Task: estimate the r2SCAN result for ordered Hf0.75Zr0.25N in Pmm2, No. 25.
Answer: electrical resistivity at 300 K 19.5 μΩ cm